First-principles data

1. ScSbSTe2 (space group Cm), two-dimensional structure, layer number N = 1: PBE (remark: doubtful) electron affinity 4.57 eV
2. cuprite (Cu2O), (111) face, 4.9 Å thick film: PBE electron affinity 4.53 eV [measured: Cu2O (Pn-3m): electron affinity = 3.1 eV (approximate value)]
3. In5P3AsSb (space group Cm), neutral In interstitial, 30-atom cell: optB88-vdW calculated gap between filled and empty levels 0.000 eV
4. PtNiAl2 (space group I4/mmm): SevenNet-0 (machine-learned potential) formation energy -0.83 eV per atom
5. ordered Cd0.5Hg0.5S0.5Te0.5 (space group P3m1), (11-20) face, 8.7 Å thick film: HSE06 calculated smallest direct gap 1.834 eV
6. Cu2Al3 (space group P-3m1), (0001) surface, 5.1 Å film: PBE work function 4.33 eV
7. In2SeS (space group P3m1), sheet, 1 layer: PBE+D3(BJ) (remark: doubtful) ionization potential 6.29 eV
8. orthorhombic PtGe: r²SCAN density of states within about 0.2 eV of the Fermi level 0.222 states/eV per atom
9. Si7Ge6Sn (space group Cm), silicon-site aluminum (site 6 of 7), 1 out of 21: PBE lattice constant a 6.949 Å, lattice constant b 4.011 Å, lattice constant c 23.10 Å, mean distance from the doped site to its 4 nearest neighbours 2.485 Å, change in volume per atom 0.371 %
10. Cu3Au-type La3In, (111) face, 14.7 Å thick film: PBE work function 3.03 eV
11. ordered PbSe0.25S0.75 (space group Pm-3m): PBE density 7.460 g/cm³, mean distance to the nearest neighbour 3.034 Å, lattice constant a 6.068 Å, mean distance from S to its 6 nearest neighbours 3.034 Å, mean distance from Se to its 6 nearest neighbours 3.034 Å
12. B2 AgCd: PW91 calculated band gap 0.00 eV [measured: band gap = 0 eV (metallic, no gap)]
13. RhAuPb4 (space group I422), (100) face, 7.0 Å thick film: PBEsol surface energy 0.52 J/m²
14. antifluorite Rb2S (space group Fm-3m): PBE mean electronic relative permittivity 3.182, long-wavelength refractive index (mean over directions) 1.784, birefringence (extraordinary less ordinary index) 0.000
15. Fe5Co4Pt (space group P4/mmm): PET-OMat-S (machine-learned potential) bulk modulus 181 GPa
16. PbSnO2 (space group Imma), two-dimensional structure, layer number N = 1: rev-vdW-DF2 mean distance to the nearest neighbour 2.255 Å, height between the outermost atoms 2.553 Å, lattice constant a 5.495 Å, lattice constant b 5.512 Å